First-principles data

V6MnCo [Cmmm], at 7.5 GPa by HISS => density of states within about 0.4 eV of the Fermi level 0.621 states/eV per atom
MnFe4Pt3Ni4 [Pmmm, #47] by PBEsol+SOC => density of states within about 0.4 eV of the Fermi level 0.949 states/eV per atom, largest spin moment on one atom 3.344 μB, largest orbital moment on one atom, in size 0.075 μB
TiSeS [P-4m2, #115] by DFT-PBEsol => density of states within about 0.4 eV of the Fermi level 0.299 states/eV per atom
In2Al4N5As [P3m1], on the lattice of Ga2Al4N5As by DFT-PBEsol => density of states within about 0.4 eV of the Fermi level 0.136 states/eV per atom
RuCu3Al8 [C222, #21], +3.6% biaxial strain in the (010) plane by DFT (LDA) => density of states within about 0.4 eV of the Fermi level 0.403 states/eV per atom
Y2Ag2MgGa2 [P-1, #2], P-1 order by DFT-HSE06 => density of states within about 0.4 eV of the Fermi level 0.438 states/eV per atom
DyPtSb [I-4m2, #119], at 3 GPa by DFT-r2SCAN => density of states within about 0.4 eV of the Fermi level 1.175 states/eV per atom, largest spin moment on one atom 4.708 μB
TaNb6WC4 [P3m1], +1% biaxial strain in the (0001) plane by r2SCAN-L => density of states within about 0.4 eV of the Fermi level 0.425 states/eV per atom
Re2Sn2S7Se [P3m1, #156] by TM => density of states within about 0.4 eV of the Fermi level 0.456 states/eV per atom, spin polarisation near the Fermi level 28.67 %, largest spin moment on one atom 0.856 μB
WMnFeGa [P4222, #93], at 5 GPa by r2SCAN-L => density of states within about 0.4 eV of the Fermi level 0.489 states/eV per atom
Fe2Pt3Pd7 [C2/m, #12], +1.8% shear strain between [010] and [100] by DFT (LDA) => density of states within about 0.4 eV of the Fermi level 1.131 states/eV per atom, spin polarisation near the Fermi level -23.42 %, largest spin moment on one atom 3.135 μB
Sb6SeS5 [P1, #1], at 0.5 GPa by rev-vdW-DF2 => density of states within about 0.4 eV of the Fermi level 0.175 states/eV per atom